First-principles data

crystal	space group	functional	remark	mixing enthalpy with respect to P4/nmm CoSiGe and P4/nmm CoAlGe [meV/atom]
Al3Co4Ge4Si	I-42m, No. 121	LDA	doubtful: it includes the strain energy of another functional's geometry	-2.582